First-principles data

Si–Si bond oxidation by ClO⁻ in water at a Si(OH)F-Si edge site of the H-capped Si10 cage cluster modeling Si(100), reactants plus 3 explicit H2O, etchant conc. 1 M, multistep oxidative route by ωB97M-V/C-PCM//B3LYP-D4 (remark: this method missed its lab check; rough, as its top isn't a saddle; only the oxidant's O transfer was searched, and its Cl transfer may be much faster) → largest free energy barrier at 25 °C measured from the reactants or any preceding minimum 22.8 kJ mol⁻¹, base-10 logarithm of the per-bond Eyring rate in s⁻¹ at 25 °C and an etchant concentration of 1 mol L⁻¹ 8.8
the aqueous cleavage of the Ge-Si bond of GeH2(SiH3)-SiH3 (a cluster model of SiGe) by F⁻, 1 further explicit water, etchant at 1 mol/L, direct path with no adduct by LC-ωPBE-D3(BJ)/SMD//B3LYP-D4 (remark: this method missed its lab check; with so few waters the barrier may be far off; ωB97M-V's barriers for Ge and SiGe are far above those from measured etch rates) → largest free energy barrier at 25 °C measured from the reactants or any preceding minimum 149.9 kJ mol⁻¹, base-10 logarithm of the per-bond Eyring rate in s⁻¹ at 25 °C and an etchant concentration of 1 mol L⁻¹ -13.5
aqueous oxidation of the Si-H bond of SiH2(CH3)-H (a cluster model of hydrogen-rich SiC or SiCO) by peracetic acid, reactants plus 3 explicit H2O, etchant conc. 1 M, multistep oxidative route by ωB97M-V/C-PCM//B3LYP-D4 (remark: this method missed its lab check) → largest free energy barrier at 25 °C measured from the reactants or any preceding minimum 155.4 kJ mol⁻¹, base-10 logarithm of the per-bond Eyring rate in s⁻¹ at 25 °C and an etchant concentration of 1 mol L⁻¹ -14.4
wet-etch step in which HCl in water breaks the Ge-O bond of the GeO cluster model Ge(OH)-OGeOH, associative mechanism, not the lowest pathway located, 3 additional explicit waters, preformed etchant complex at 1 mol/L by r2SCAN-D4/SMD//B3LYP-D4 (remark: this method missed its lab check; rough, as a constrained structure stands in for a saddle) → largest free energy barrier at 25 °C measured from the reactants or any preceding minimum 28.7 kJ mol⁻¹
aqueous reaction HfF3-OSi(OH)3 + F⁻ (Hf–O cleavage, Hf silicate cluster model), 3 extra explicit H2O, [etchant] = 1 M, incoming ligand coordinates to the metal first by r2SCAN-D4/SMD//B3LYP-D4 (remark: this method missed its lab check; the metal has fewer neighbors than in many solids, so may react far more easily than its film; the metal may hold too few waters; ωB97M-V's barriers on metals are below measured ones; forms with a further bridge, which can be much lower, were left out) → largest free energy barrier at 25 °C measured from the reactants or any preceding minimum 50.4 kJ mol⁻¹, base-10 logarithm of the per-bond Eyring rate in s⁻¹ at 25 °C and an etchant concentration of 1 mol L⁻¹ 4.0
the aqueous oxidation of the Si-H bond of SiH(NH2)2-H (a cluster model of hydrogen-rich nitride or polysilazane) by H2O2, 3 further explicit waters, etchant at 1 mol/L, multistep oxidation by DLPNO-CCSD(T)/CBS//B3LYP-D4 plus ωB97M-V/SMD solvation (remark: this method missed its lab check) → largest free energy barrier at 25 °C measured from the reactants or any preceding minimum 76.6 kJ mol⁻¹, base-10 logarithm of the per-bond Eyring rate in s⁻¹ at 25 °C and an etchant concentration of 1 mol L⁻¹ -0.6